Computed values

formula	space group	method	reflectance (450 nm) [%]	reflectance (550 nm) [%]	reflectance (633 nm) [%]	reflectance (650 nm) [%]
V$_{3}$C$_{2}$As	P6$_{3}$/mmc, no. 194	r²SCAN	45	48	62	64
Co$_{3}$Si$_{4}$	Pnma, no. 62	r²SCAN	45	46	49	49
CuPt$_{3}$B	R$\bar{3}$m, no. 166	r²SCAN	48	56	62	63
ZrP$_{2}$	I4/mcm, no. 140	r²SCAN	47	44	41	41
BaRhZn	P-6m2	r²SCAN	48	51	50	52
D03 Mg$_{3}$Tb	-	r²SCAN	49	61	53	54
Sc2MnFe3	P63/mmc	r²SCAN	54	54	56	57
Au$_{2}$MgSrSi	I$\bar{4}$m2, no. 119	r²SCAN	61	59	59	58
Pd$_{21}$Mg$_{2}$P$_{6}$	Fm$\bar{3}$m, no. 225	r²SCAN	44	58	60	60
Co$_{3}$ZrB$_{2}$	P6/mmm, no. 191	r²SCAN	52	53	61	62
AlZn$_{16}$Y$_{2}$	R3m, no. 160	r²SCAN	68	62	61	61
SrLaPd2Sb2	P-3m1	r2SCAN+rVV10	33	41	41	42
La6P5S	C2/m	r2SCAN+rVV10	28	30	31	31
RuSrGe	P4/nmm, no. 129	r2SCAN+rVV10	38	42	42	42
ZnCuIrMg$_{3}$Y$_{3}$	P$\bar{6}$, no. 174	r²SCAN	55	59	62	62
Mo$_{3}$W$_{4}$V$_{4}$	C2/m, no. 12	r²SCAN	56	56	58	59
InCa$_{4}$Ge$_{3}$	Pmm2, no. 25	r²SCAN	49	40	39	39
Sc$_{5}$Se$_{5}$S$_{2}$	C2/m, no. 12	r²SCAN	38	29	25	25
IrNiTiSc	F$\bar{4}$3m, no. 216	r²SCAN	41	42	48	49
RhCa$_{3}$C$_{4}$	C2/m, no. 12	r²SCAN	29	28	26	26
PtPdMo	Pmmn, no. 59	r²SCAN	65	61	61	61
Zn$_{8}$Ag$_{6}$Sc	R$\bar{3}$, no. 148	r²SCAN	70	70	73	73
La4PdS7	C2/m	r²SCAN	28	24	23	23
GaNbIr$_{2}$	I4/mmm, no. 139	r²SCAN	54	52	52	53
Mo$_{3}$W$_{2}$V$_{3}$	Immm, no. 71	r²SCAN	56	58	59	60
Al$_{6}$PdY$_{2}$	P$\bar{3}$m1, no. 164	r²SCAN	56	56	56	57
Rh$_{2}$Nb$_{2}$Mg	P4/mbm, no. 127	r²SCAN	54	54	55	55
CrPbO$_{3}$	Pm$\bar{3}$m, no. 221	r2SCAN+U	24	16	12	11
Mo2Al13	P-1	r²SCAN	64	61	58	58
GaIn$_{2}$Y$_{5}$	Pbam, no. 55	r²SCAN	43	48	55	57
Sc$_{3}$Te$_{2}$Se	C2/m, no. 12	r²SCAN	25	19	35	39
Ba2IrAuN	P4/mmm	r2SCAN+rVV10	37	43	42	41